According to HSE06 hybrid DFT, trigonal CaZnCoF6 (P-31c, #163) has a sizes of the largest moments within atomic spheres (Co) of 2.66 μB.
According to r2SCAN meta-GGA, hexagonal TbNiIn (P-62m, #189) has an electrons per atom (filled shells, Tb 5d) of 2.2, a band centre from the Fermi level (filled shells, Tb 5d) of -2.10 eV, an electrons per atom (filled shells, Ni 3d) of 8.9, a band centre from the Fermi level (filled shells, Ni 3d) of -1.62 eV, an electrons per atom (filled shells, In 5s) of 1.1 and a band centre from the Fermi level (filled shells, In 5s) of -5.88 eV.
According to r2SCAN meta-GGA, orthorhombic AcAg2BSe4 (I222, #23) has an electron density of states mass of 0.52 m_e, an effective density of conduction states at 300 K of 9.4e+18 per cm³, a distance to the next conduction band of 0.98 eV, a hole mass of 0.38 m_e, a hole density of states mass of 0.39 m_e and an effective density of valence states at 300 K of 6.1e+18 per cm³.
According to r2SCAN meta-GGA, monoclinic Y2Ru2Sn (C2/c, #15) has a theoretical band gap with spin-orbit coupling of 0.00 eV.
According to r²SCAN+rVV10, cubic Cs2LiAmCl6 (Fm-3m, #225) has a nearest neighbours (Li–Cl) of 2.56 Å, a nearest neighbours (Am–Cl) of 2.69 Å and a nearest neighbours (Cs–Cl) of 3.71 Å.
According to r²SCAN+U, tetragonal Ce2PuO4Te (P4/mmm, #123) has a permittivity at 633 nm (ε1) of 7.8 and a permittivity at 633 nm (ε2) of 0.99.
At the r2SCAN meta-GGA level, tetragonal Y2ScAg2 (P4/mbm, #127) shows a states at the Fermi level per eV per atom of its element (Y 4d) of 1.15, a states at the Fermi level per eV per atom of its element (Sc 3d) of 1.33 and a states at the Fermi level per eV per atom of its element (Ag 4d) of 0.042.
At the r²SCAN+U level, orthorhombic PbCdCoO4 (Imma, #74) shows a mean Bader charge (Pb) of 2.07 e, a mean Bader charge (Cd) of 1.27 e, a mean Bader charge (Co) of 1.41 e and a mean Bader charge (O) of -1.19 e.
At the r²SCAN+rVV10 level, RuSiON5H12F7 (Pc) shows an electrons per atom (filled shells, Ru 4d) of 6.1, a band centre from the valence band top (filled shells, Ru 4d) of -1.98 eV, an electrons per atom (filled shells, Si 3p) of 0.6, a band centre from the valence band top (filled shells, Si 3p) of -5.71 eV, an electrons per atom (filled shells, O 2p) of 3.9 and a band centre from the valence band top (filled shells, O 2p) of -6.07 eV.
At the r2SCAN meta-GGA level, hexagonal Nb4GaSiC2 (P-6m2, #187) shows a shear modulus of 104 GPa, a Young's modulus of 266 GPa, a Poisson ratio of 0.28, a density of 7.22 g/cm³, a hydrostatic bulk modulus of 199 GPa and a universal anisotropy index of 1.0.
According to r²SCAN with spin–orbit coupling, rhombohedral Ca3Lu4O9 (R3, #146) has a valence spin splitting of 0.00 meV and a conduction spin splitting of 0.00 meV.
At the r2SCAN meta-GGA level, tetragonal BaRuGa2Al (P4/mmm, #123) shows a field gradient Vzz (Ba) of 0.58 ×10²¹ V/m², a field gradient's asymmetry (Ba) of 0.00, a quadrupole coupling size (Ba) of 3.32 MHz, a highest NQR line (Ba) of 1.66 MHz, a field gradient Vzz (Ru) of 0.41 ×10²¹ V/m² and a field gradient's asymmetry (Ru) of 0.00.
At the r2SCAN meta-GGA level, Mg2Pd9Sb (P4/mmm) shows a bulk modulus of 149 GPa.
At the r²SCAN+rVV10 level, rhombohedral SiAsTe3 (R-3, #148) shows an electron density of states mass of 0.36 m_e, an effective density of conduction states at 300 K of 5.5e+18 per cm³, a distance to the next conduction band of 0.40 eV, a hole mass of 0.51 m_e, a hole density of states mass of 2.2 m_e and an effective density of valence states at 300 K of 8.3e+19 per cm³.
According to r²SCAN shifted to the HSE06 gap, monoclinic LaSbO4 (C2/c, #15) has a refractive index at 589 nm (along b) of 1.98, a refractive index at 589 nm (nearly perpendicular to the ab plane) of 1.98 and a refractive index at 589 nm (at 8° from a) of 2.02.
At the r²SCAN+rVV10 level, tetragonal Rb2KHTe (P4/mmm, #123) shows a hole mass (in the ab plane) of 2.8 m_e and a hole mass (along c) of 0.46 m_e.